{"formula": "K2Te", "sg": "Fm-3m", "xc": "r²SCAN+rVV10", "slope of Eg versus pressure [meV/GPa]": 154, "theoretical bandgap volume deformation potential αV [eV]": -2.34, "theoretical rate of change of the minimum vertical gap with the natural logarithm of volume [eV]": -2.74, "bulk modulus [GPa]": 15.1}
{"formula": "C14H14O2S", "sg": "Pc", "xc": "r²SCAN+rVV10", "slope of Eg versus pressure [meV/GPa]": -92.9, "theoretical bandgap volume deformation potential αV [eV]": 1.02, "theoretical rate of change of the minimum vertical gap with the natural logarithm of volume [eV]": 0.74, "bulk modulus [GPa]": 11.0}
{"formula": "Ba3YInS6", "sg": "R-3c", "xc": "r²SCAN+rVV10", "slope of Eg versus pressure [meV/GPa]": 56.8, "theoretical bandgap volume deformation potential αV [eV]": -3.11, "bulk modulus [GPa]": 54.7}
{"formula": "Ni2P3O10", "sg": "P21/m", "xc": "r²SCAN+U", "slope of Eg versus pressure [meV/GPa]": -10.4, "theoretical bandgap volume deformation potential αV [eV]": 1.04, "theoretical rate of change of the minimum vertical gap with the natural logarithm of volume [eV]": 0.99, "slope of ln(magnetic moment) vs. ln(volume)": 0.39, "bulk modulus [GPa]": 100}